We ran HSE06+SOC on electrons in Sc2SiO4(CO3) [P-1] and found that its thermoelectric power at 600 K and a carrier density of 1e+18 cm⁻³ is -766 uV/K, its thermoelectric power at 600 K and a carrier density of 1e+19 cm⁻³ is -568 uV/K, its thermoelectric power at 600 K and a carrier density of 1e+20 cm⁻³ is -370 uV/K and its thermoelectric power at 600 K and a carrier density of 1e+21 cm⁻³ is -169 uV/K.

When electrons in Ba4O8SbY [Cmmm] is calculated with HSE06+SOC, the thermoelectric power at 600 K and a carrier density of 1e+18 cm⁻³ is -510 uV/K, the thermoelectric power at 600 K and a carrier density of 1e+19 cm⁻³ is -314 uV/K and the thermoelectric power at 600 K and a carrier density of 1e+20 cm⁻³ is -139 uV/K.

When electrons in CsTcO4 (cesium pertechnetate) [Pnma] is calculated with HSE06+SOC (remark: The electrons are so heavy that they may hop rather than move in bands, which the calculation assumes), the thermoelectric power at 600 K and a carrier density of 1e+18 cm⁻³ is -801 uV/K, the thermoelectric power at 600 K and a carrier density of 1e+19 cm⁻³ is -602 uV/K, the thermoelectric power at 600 K and a carrier density of 1e+20 cm⁻³ is -405 uV/K and the thermoelectric power at 600 K and a carrier density of 1e+21 cm⁻³ is -215 uV/K.

When holes in P2Se6Zr [R3] is calculated with r2SCAN+SOC, the thermoelectric power at 600 K and a carrier density of 1e+18 cm⁻³ is 726 uV/K, the thermoelectric power at 600 K and a carrier density of 1e+19 cm⁻³ is 528 uV/K, the thermoelectric power at 600 K and a carrier density of 1e+20 cm⁻³ is 330 uV/K and the thermoelectric power at 600 K and a carrier density of 1e+21 cm⁻³ is 135 uV/K.